At the r2SCAN+SOC level, trigonal Ti5VC3N3 (space group P3m1, trigonal) shows a formation energy from the elements of -1.43 eV atom⁻¹.